formula	case	method	remark	result
a 3-atom Rh cluster on Si(100)-(2×1), with one Cl on each dimer atom	lowest form found, including any reaction with the surface	rev-vdW-DF2	the same calculation in r2SCAN+rVV10 missed its lab check; an atom lies within the surface; it reacts with the surface, and a lower structure may well be missing	binding energy per atom against isolated adatoms (positive if bound) 0.58 eV; energy per atom relative to the bulk metal 0.33 eV; binding energy per atom against free atoms (positive if bound) 5.79 eV
4-atom platinum cluster on the bare (0001) face of β-Si3N4	most stable cluster geometry obtained, surface reaction not included	DFT-PBEsol	the same calculation in r2SCAN+rVV10 missed its lab check; the surface is metastable, as it has a lower form	binding energy per atom against isolated adatoms (positive if bound) -0.08 eV; energy to detach one atom as an isolated adatom -0.47 eV; energy per atom relative to the bulk metal 0.40 eV; energy to split into adsorbed clusters of 2 and 2 atoms -0.67 eV
a 2-atom Ag cluster on bare monoclinic HfO2(-111)	lowest form found, unreacted with the surface	rev-vdW-DF2	the same calculation in r2SCAN+rVV10 missed its lab check	binding energy per atom against isolated adatoms (positive if bound) 0.90 eV; energy to detach one atom as an isolated adatom 1.79 eV; energy per atom relative to the bulk metal 1.18 eV; binding energy per atom against free atoms (positive if bound) 1.59 eV
a 3-atom Ru cluster on bare Si0.5Ge0.5(100), with buckled dimers (p(2×2))	lowest form found, including any reaction with the surface	rev-vdW-DF2	the same calculation in r2SCAN+rVV10 missed its lab check; may include a change of the surface itself; an atom lies within the surface; it reacts with the surface, and a lower structure may well be missing	binding energy per atom against isolated adatoms (positive if bound) 1.24 eV; energy per atom relative to the bulk metal 0.55 eV; binding energy per atom against free atoms (positive if bound) 6.61 eV
manganese cluster (n = 3) on a bare TiN(100) substrate	most stable cluster geometry obtained, surface reaction not included	r2SCAN+rVV10	this method missed its lab check; its magnetic state differs between methods	binding energy per atom against isolated adatoms (positive if bound) 0.60 eV; energy to detach one atom as an isolated adatom 0.93 eV; binding energy per atom against free atoms (positive if bound) 2.21 eV
Ir_6 on single-layer WS2	most stable cluster geometry obtained, surface reaction not included	HSE06+D3(BJ)//r2SCAN+rVV10	the same calculation in r2SCAN+rVV10 missed its lab check; the program warned about an electronic state	binding energy per atom against isolated adatoms (positive if bound) 1.63 eV; binding energy per atom against free atoms (positive if bound) 4.37 eV
a 5-atom Pd cluster on α-cristobalite SiO2(101) with 4.9 single silanols per nm²	lowest form found, unreacted with the surface	r2SCAN+rVV10	this method missed its lab check; may include a change of the surface itself; the program warned about an electronic state	binding energy per atom against isolated adatoms (positive if bound) 0.94 eV; energy to detach one atom as an isolated adatom 1.27 eV; binding energy per atom against free atoms (positive if bound) 2.40 eV
Ta_5 on single-layer MoS2	most stable cluster geometry obtained, surface reaction not included	r2SCAN+rVV10	this method missed its lab check; rests on an intact structure that is metastable against reacting with the surface	binding energy per atom against isolated adatoms (positive if bound) 2.42 eV; energy to detach one atom as an isolated adatom 2.75 eV; energy per atom relative to the bulk metal 2.81 eV; binding energy per atom against free atoms (positive if bound) 5.50 eV
platinum cluster (n = 2) on a bare GaAs(110) substrate	lowest-energy isomer located, incl. any surface reaction	HSE06+D3(BJ)//r2SCAN+rVV10	the same calculation in r2SCAN+rVV10 missed its lab check; an atom lies within the surface; it reacts with the surface, and a lower structure may well be missing	binding energy per atom against isolated adatoms (positive if bound) 0.08 eV; binding energy per atom against free atoms (positive if bound) 4.92 eV
Re_3 on single-layer WSe2	most stable cluster geometry obtained, surface reaction not included	DFT-PBEsol	the same calculation in r2SCAN+rVV10 missed its lab check; rests on an intact structure that is metastable against reacting with the surface	binding energy per atom against isolated adatoms (positive if bound) 2.66 eV; energy to detach one atom as an isolated adatom 4.13 eV; energy per atom relative to the bulk metal 4.61 eV; binding energy per atom against free atoms (positive if bound) 4.18 eV
a 2-atom Ni cluster on graphene	lowest form found, unreacted with the surface	r2SCAN+rVV10	this method missed its lab check	binding energy per atom against isolated adatoms (positive if bound) 0.68 eV; energy to detach one atom as an isolated adatom 1.36 eV; energy per atom relative to the bulk metal 2.98 eV; binding energy per atom against free atoms (positive if bound) 1.87 eV
2-atom In cluster on bare NiSi(010), in the setting Pnma, whose b is the shortest axis	most stable cluster geometry obtained, surface reaction not included	r2SCAN+rVV10	this method missed its lab check; the thin slab distorts; the surface is metastable, as it has a lower form	binding energy per atom against isolated adatoms (positive if bound) -0.07 eV; energy to detach one atom as an isolated adatom -0.13 eV; binding energy per atom against free atoms (positive if bound) 3.40 eV
Zn cluster with 3 atoms on Ru(0001)	most stable cluster geometry obtained, surface reaction not included	RPBE	the same calculation in r2SCAN+rVV10 missed its lab check	binding energy per atom against isolated adatoms (positive if bound) 0.01 eV; energy to detach one atom as an isolated adatom 0.06 eV; energy per atom relative to the bulk metal -0.49 eV; binding energy per atom against free atoms (positive if bound) 1.23 eV
Pt cluster with 6 atoms on Mo(110)	most stable cluster geometry obtained, surface reaction not included	RPBE	the same calculation in r2SCAN+rVV10 missed its lab check	binding energy per atom against isolated adatoms (positive if bound) 0.09 eV; energy to detach one atom as an isolated adatom 0.15 eV; energy per atom relative to the bulk metal -0.96 eV; binding energy per atom against free atoms (positive if bound) 5.78 eV; energy to split into adsorbed clusters of 4 and 2 atoms 0.37 eV; energy to split into adsorbed clusters of 3 and 3 atoms 0.40 eV
cobalt cluster (n = 6) on a bare TiC(100) substrate	most stable cluster geometry obtained, surface reaction not included	r2SCAN+rVV10	this method missed its lab check	binding energy per atom against isolated adatoms (positive if bound) 0.97 eV; binding energy per atom against free atoms (positive if bound) 3.93 eV; energy to split into adsorbed clusters of 3 and 3 atoms 1.65 eV
Rh cluster with 4 atoms on Ir(111)	most stable cluster geometry obtained, surface reaction not included	DFT-PBEsol	the same calculation in r2SCAN+rVV10 missed its lab check; a larger cell may hold a lower, longer shape	binding energy per atom against isolated adatoms (positive if bound) 0.51 eV; energy to detach one atom as an isolated adatom 0.77 eV; energy per atom relative to the bulk metal 0.89 eV; binding energy per atom against free atoms (positive if bound) 5.78 eV; energy to split into adsorbed clusters of 2 and 2 atoms 1.07 eV
Ag cluster with 5 atoms on Cu(111)	most stable cluster geometry obtained, surface reaction not included	r2SCAN+rVV10	this method missed its lab check	binding energy per atom against isolated adatoms (positive if bound) 0.18 eV; energy to detach one atom as an isolated adatom 0.35 eV; energy per atom relative to the bulk metal 0.26 eV; binding energy per atom against free atoms (positive if bound) 2.91 eV; energy to split into adsorbed clusters of 3 and 2 atoms 0.52 eV
Ru cluster with 6 atoms on Pt(111)	most stable cluster geometry obtained, surface reaction not included	r2SCAN+rVV10	this method missed its lab check; includes a change of the slab's own moment; the program warned about an electronic state	binding energy per atom against isolated adatoms (positive if bound) 0.57 eV; energy to detach one atom as an isolated adatom 0.88 eV
aluminum cluster (n = 2) on a bare InP(110) substrate	most stable cluster geometry obtained, surface reaction not included	rev-vdW-DF2	the same calculation in r2SCAN+rVV10 missed its lab check; may include a change of the surface itself; the flat form isn't level	binding energy per atom against isolated adatoms (positive if bound) 0.10 eV; energy to detach one atom as an isolated adatom 0.20 eV
Zn cluster with 3 atoms on W(110)	most stable cluster geometry obtained, surface reaction not included	DFT-PBEsol	the same calculation in r2SCAN+rVV10 missed its lab check	binding energy per atom against isolated adatoms (positive if bound) 0.15 eV; energy to detach one atom as an isolated adatom 0.28 eV; energy per atom relative to the bulk metal -0.40 eV; binding energy per atom against free atoms (positive if bound) 1.98 eV
supported Mg_2 cluster on bare α-Al2O3(0001)	most stable cluster geometry obtained, surface reaction not included	rev-vdW-DF2	the same calculation in r2SCAN+rVV10 missed its lab check	binding energy per atom against isolated adatoms (positive if bound) -0.08 eV; energy to detach one atom as an isolated adatom -0.15 eV; energy per atom relative to the bulk metal 0.21 eV; binding energy per atom against free atoms (positive if bound) 1.16 eV
a 2-atom Pt cluster on Ta(110)	lowest form found, unreacted with the surface	r2SCAN+rVV10	this method missed its lab check	binding energy per atom against isolated adatoms (positive if bound) -0.06 eV; energy to detach one atom as an isolated adatom -0.13 eV; energy per atom relative to the bulk metal -1.40 eV; binding energy per atom against free atoms (positive if bound) 7.51 eV
In_3 on 2D hexagonal BN (monolayer)	most stable cluster geometry obtained, surface reaction not included	rev-vdW-DF2	the same calculation in r2SCAN+rVV10 missed its lab check	binding energy per atom against isolated adatoms (positive if bound) 0.84 eV; energy to detach one atom as an isolated adatom 1.27 eV; binding energy per atom against free atoms (positive if bound) 1.13 eV
cluster of 2 Au atoms on adsorbate-free tetragonal W2N(001) isostructural with β-Mo2N	most stable cluster geometry obtained, surface reaction not included	RPBE	the same calculation in r2SCAN+rVV10 missed its lab check; the surface is metastable, as it has a lower form	binding energy per atom against isolated adatoms (positive if bound) -0.52 eV; energy to detach one atom as an isolated adatom -1.04 eV; energy per atom relative to the bulk metal -0.13 eV; binding energy per atom against free atoms (positive if bound) 2.59 eV
cobalt cluster (n = 6) on a bare RuO2(110) substrate	most stable cluster geometry obtained, surface reaction not included	r2SCAN+rVV10	this method missed its lab check; the slab's magnetism may be an artefact	binding energy per atom against isolated adatoms (positive if bound) 0.48 eV; energy to detach one atom as an isolated adatom 0.47 eV; binding energy per atom against free atoms (positive if bound) 4.15 eV
ruthenium cluster (n = 6) on a bare GaN(10-10) substrate	most stable cluster geometry obtained, surface reaction not included	HSE06+D3(BJ)//r2SCAN+rVV10	the same calculation in r2SCAN+rVV10 missed its lab check; a larger cell may hold a lower, longer shape; the program warned about an electronic state; the flat form isn't level	binding energy per atom against isolated adatoms (positive if bound) 1.42 eV; binding energy per atom against free atoms (positive if bound) 4.18 eV; energy to split into adsorbed clusters of 4 and 2 atoms 2.62 eV
a 3-atom Ag cluster on Ti(0001)	lowest form found, unreacted with the surface	DFT-PBEsol	the same calculation in r2SCAN+rVV10 missed its lab check; the program warned about an electronic state; the slab's magnetism may be an artefact	binding energy per atom against isolated adatoms (positive if bound) 0.08 eV; energy to detach one atom as an isolated adatom 0.15 eV; energy per atom relative to the bulk metal -0.27 eV; binding energy per atom against free atoms (positive if bound) 3.36 eV
Mo_3 cluster on bare TaN(100) with a distorted cubic structure of the substrate	most stable cluster geometry obtained, surface reaction not included	RPBE	the same calculation in r2SCAN+rVV10 missed its lab check; rests on an intact structure that is metastable against reacting with the surface; a soft, vacancy-free slab, unlike the real crystal	binding energy per atom against isolated adatoms (positive if bound) 1.01 eV; energy to detach one atom as an isolated adatom 1.54 eV; energy per atom relative to the bulk metal 2.04 eV; binding energy per atom against free atoms (positive if bound) 3.61 eV
a 6-atom Mo cluster on bare MgO(100)	lowest form found, unreacted with the surface	DFT-PBEsol	the same calculation in r2SCAN+rVV10 missed its lab check	binding energy per atom against isolated adatoms (positive if bound) 3.80 eV; energy per atom relative to the bulk metal 2.73 eV; binding energy per atom against free atoms (positive if bound) 4.39 eV; energy to split into adsorbed clusters of 4 and 2 atoms 4.60 eV; energy to split into adsorbed clusters of 3 and 3 atoms 5.94 eV
a 3-atom Al cluster on bare Ge(100), with buckled dimers (p(2×2))	lowest form found, unreacted with the surface	DFT-PBEsol	the same calculation in r2SCAN+rVV10 missed its lab check; may include a change of the surface itself	binding energy per atom against isolated adatoms (positive if bound) 0.55 eV; energy to detach one atom as an isolated adatom 0.47 eV; energy per atom relative to the bulk metal 0.26 eV; binding energy per atom against free atoms (positive if bound) 3.55 eV
5-atom cobalt cluster on the bare (001) face of β-Mo2N	most stable cluster geometry obtained, surface reaction not included	DFT-PBEsol	the same calculation in r2SCAN+rVV10 missed its lab check; rests on an intact structure that is metastable against reacting with the surface	binding energy per atom against isolated adatoms (positive if bound) 0.20 eV; energy to detach one atom as an isolated adatom -0.02 eV; energy per atom relative to the bulk metal 0.91 eV; binding energy per atom against free atoms (positive if bound) 4.91 eV; energy to split into adsorbed clusters of 3 and 2 atoms 0.28 eV